Relaxed structures from a DFT study of Os on Ge's site in GeO2 (P42/mnm)

They can include metastable forms, forms that only their symmetry keeps from distorting, and reference structures, such as a clean host or a free molecule. Many lattices were held, and may come from another functional. Learned potentials proposed many of the starting structures, and made any amorphous part.

A supercell with the defect (47 Ge, 96 O and 1 Os atoms, charge +1, net moment 1 μB), relaxed in HSE06:
144
Lattice="0 8.8233 8.6103 8.8233 0 -8.6103 0 8.8233 -8.6103" pbc="T T T"
O 7.473 7.471 -14.348
O 5.268 7.973 -12.923
O 7.968 9.679 -12.908
Ge 8.821 4.409 -11.477
O 7.46 7.469 -11.478
Ge 4.432 8.843 -11.489
Ge 8.822 8.825 -11.475
O 5.767 10.177 -11.479
O 7.469 11.88 -11.479
Ge 8.804 13.216 -11.49
O 7.96 5.26 -10.045
Ge 6.617 6.616 -10.046
O 5.245 7.958 -10.046
O 3.546 9.657 -10.046
O 7.966 9.681 -10.045
Ge 6.618 11.029 -10.045
O 5.269 12.378 -10.045
O 7.99 14.1 -10.045
Ge 8.796 0.026 -8.575
O 7.467 3.056 -8.613
Ge 4.44 4.385 -8.574
Ge 8.821 4.409 -8.613
O 5.743 5.763 -8.613
O 7.46 7.469 -8.613
Ge 4.432 8.843 -8.602
Ge 8.822 8.825 -8.615
O 1.351 10.155 -8.613
O 5.766 10.178 -8.612
O 3.058 11.872 -8.612
O 7.469 11.88 -8.612
Ge 8.803 13.215 -8.602
O 5.774 14.589 -8.612
O 7.491 16.296 -8.613
O 3.067 7.477 -8.537
O 7.962 0.861 -7.158
Ge 6.618 2.205 -7.172
O 5.274 3.55 -7.158
O 3.564 5.261 -7.163
O 7.961 5.26 -7.182
Ge 6.614 6.618 -7.173
O 0.849 7.975 -7.163
O 5.268 7.973 -7.168
O 3.561 9.68 -7.169
O 7.967 9.679 -7.182
Ge 2.207 11.026 -7.173
Ge 6.617 11.029 -7.171
O 5.267 12.379 -7.182
O 7.967 14.086 -7.169
Ge 6.62 15.44 -7.173
Ge 2.206 6.617 -7.103
Ge 4.41 13.236 -5.758
O 5.765 1.353 -5.739
O 3.059 3.062 -5.737
O 7.471 3.058 -5.74
Ge 4.411 4.413 -5.723
Ge 8.818 4.406 -5.749
O 1.349 5.761 -5.705
O 5.761 5.765 -5.737
O 3.062 7.474 -5.705
O 7.473 7.471 -5.743
Ge 0.001 8.822 -5.723
Ge 4.417 8.829 -5.732
O 1.353 10.174 -5.738
O 5.765 10.175 -5.741
O 3.059 11.885 -5.743
O 7.47 11.882 -5.741
Ge 8.817 13.229 -5.731
O 5.761 14.588 -5.743
O 3.561 0.856 -4.312
Ge 6.618 2.206 -4.309
O 5.268 3.556 -4.298
O 3.559 5.264 -4.291
O 7.967 5.263 -4.312
Ge 2.206 6.618 -4.276
Ge 6.621 6.617 -4.307
O 0.853 7.971 -4.291
O 5.274 7.975 -4.299
O 3.563 9.686 -4.298
O 7.962 9.685 -4.322
Ge 2.205 11.032 -4.307
Ge 6.618 11.029 -4.308
O 0.851 12.378 -4.312
O 5.274 12.373 -4.323
O 3.563 14.083 -4.318
O 7.961 14.084 -4.298
Ge 6.614 15.442 -4.307
O 3.058 3.049 -2.868
Ge 4.413 4.41 -2.865
O 1.35 5.761 -2.859
O 5.774 5.766 -2.868
O 3.062 7.474 -2.859
O 7.491 7.473 -2.867
Ge 4.414 8.826 -2.867
Ge 8.797 8.85 -2.905
O 1.354 10.186 -2.868
O 5.768 10.179 -2.867
O 3.061 11.904 -2.867
O 7.467 11.879 -2.867
Ge 4.439 13.207 -2.907
O 1.345 14.58 -2.944
O 5.743 14.586 -2.867
O 3.067 16.3 -2.943
Ge 2.204 2.206 -1.435
O 0.849 3.549 -1.435
O 3.561 5.262 -1.435
Ge 2.206 6.618 -1.435
Ge 6.618 6.619 -1.435
O 0.85 7.973 -1.435
O 5.274 7.975 -1.435
O 3.563 9.686 -1.435
O 7.983 9.664 -1.435
Ge 2.208 11.03 -1.435
Ge 6.618 11.029 -1.435
O 0.865 12.401 -1.435
O 5.252 12.394 -1.435
O 3.538 14.11 -1.435
Os 2.207 15.44 -1.435
O 0.873 16.771 -1.435
Ge 4.413 4.41 -0.005
O 1.35 5.761 -0.011
O 3.062 7.474 -0.011
Ge 4.414 8.826 -0.003
O 1.354 10.186 -0.002
O 5.768 10.179 -0.003
O 3.061 11.904 -0.003
O 1.345 14.581 0.073
O 0.849 3.549 1.428
O 3.559 5.264 1.421
Ge 2.206 6.618 1.406
O 0.852 7.971 1.421
O 5.274 7.975 1.428
O 3.563 9.686 1.428
Ge 2.205 11.032 1.437
O 0.851 12.379 1.442
O 1.349 5.761 2.835
O 3.062 7.474 2.835
Ge 0.001 8.822 2.853
Ge 4.417 8.829 2.861
O 1.353 10.173 2.867
Ge 2.205 6.618 4.233
O 0.848 7.974 4.293
Ge 2.207 11.026 4.303
O 0.849 12.373 4.312
O 1.351 10.155 5.743
